When hexagonal BF₃Mg₃O₃ (P6₃/m, hexagonal) (element: B, hole: whole) is calculated with r²SCAN, with a whole hole, the B K-edge E0 (first inflection, FCH) is 192.6 eV, the energy of the first absorption maximum at the boron K edge in the full-core-hole (FCH) approximation is 193.0 eV, the σ_abs at the first B K-edge XAS peak (FCH) is 11.519 Mb and the photon energy of the most intense B 1s NEXAFS resonance with a full core hole is 193.0 eV.